Computed values

r²SCAN run on cubic CsCmO3 [Pm-3m] finished: energy of formation = -2.19 eV/atom